Sc9Hf2Zr in No. 71, -1.5% [010] uniaxial strain | HSE06 | V/N: 24 A^3/atom
ZrTiVSi6 in No. 8 | PET-OMAD-S (machine-learned potential) (remark: doubtful: it relaxed to a cell whose proportions differ from the given one's by over 8%; without LO-TO splitting) | maximum zone-center phonon frequency (no LO-TO splitting): 352 cm^-1
Ti7In in No. 225 | r²SCAN | enthalpy of formation: 0.0 eV atom⁻¹
Ga7NAs6 in No. 119 | PET-OMAD-S (machine-learned potential) | shear modulus (VRH average): 40.23 GPa | E_VRH: 102.0 GPa | elastic stiffness coefficient c11: 135.3 GPa | elastic stiffness coefficient c12: 31.44 GPa | elastic stiffness coefficient c13: 54.52 GPa | elastic stiffness coefficient c33: 107.9 GPa
MgAs3P in No. 7 | GGA-PBEsol | calculated energy band gap: 0.0 eV
HfS in No. 109, ε_biax = -3% in the (001) plane | HISS | V/N: 16 A^3/atom
PbZn3O4 in No. 115 | BLYP (remark: doubtful) | static εr: 15
CaAgSeCl in No. 166, ε_biax = -1.5% in the (0001) plane | HSE06+D3 | lowest optical phonon frequency at Γ (imaginary shown as negative): 48.61 cm^-1